DFT results

Q: What does r²SCAN+rVV10 give for PdSn3O8 (Cmmm)?
A: The energy of formation is -1.57 eV/atom.

Task: estimate the r²SCAN result for Zr3TeO8 (P21/c).
Answer: energy of formation -3.06 eV/atom

Task: estimate the r²SCAN result for CaNbBO (Cmcm).
Answer: energy of formation -1.74 eV/atom

Q: What does r²SCAN give for Gd8RuTa7O32 (C2)?
A: The energy of formation is -3.35 eV/atom.

Task: estimate the r²SCAN+U result for Ni₂Mo₃O₁₂ (C2/c).
Answer: energy of formation -1.55 eV/atom

Q: What does r²SCAN+rVV10 give for SnSi₂S₅ (P4₁2₁2)?
A: The energy of formation is -0.68 eV/atom.

Task: estimate the r²SCAN result for CaLaGe₃ (Fddd).
Answer: energy of formation -0.76 eV/atom

Q: What does r²SCAN give for V2CrB6 (P6/mmm) (no spin)?
A: The energy of formation is -0.59 eV/atom.

Task: estimate the r²SCAN+rVV10 result for Ti₃N₄ (Pm3̄m).
Answer: energy of formation -1.49 eV/atom

Task: estimate the HSE06 result for La₂(CN₂)₃ (R3̄c).
Answer: energy of formation -0.80 eV/atom
Experimentally, La2(CN2)3 (phase not stated) has a formation enthalpy of -229 kcal/mol (298 K).

Task: estimate the r²SCAN result for CsSc3Ru2Sn (I4/mmm).
Answer: energy of formation -0.52 eV/atom

Task: estimate the r²SCANh result for Pb5O8 (C2/m).
Answer: energy of formation -1.01 eV/atom